Calculated properties

Q: What does scalar-relativistic r²SCAN give for a single gas-phase pair of neutral Nb and Xe atoms (lowest-energy state found, μ > 0 for Xe(δ+) polarity)?
A: The dipole moment (2.4 Å apart) is 1.05 D, the dipole moment (2.6 Å apart) is 1.45 D, the dipole moment (2.8 Å apart) is 1.66 D and the dipole moment (3 Å apart) is 1.68 D.